rVV10 run on orthorhombic CrTlO2Cl2 (Pmm2), nanosheet, 1 ML finished: net magnetic moment μ = 0.5 Bohr magnetons per atom
DFT-PBEsol run on trigonal Cu2NiCo (P3m1), (11-20) surface, 3.7-Å-thick slab finished: net magnetic moment μ = 0.7 Bohr magnetons per atom
vdW-DF-C09 run on orthorhombic InMoO4 (Cmmm), (010) surface, 13.6-Å-thick slab finished: net magnetic moment μ = 0.1 Bohr magnetons per atom
DFT-PBEsol run on monoclinic NiPd5 (C2/m) finished: net magnetic moment μ = 0.4 Bohr magnetons per atom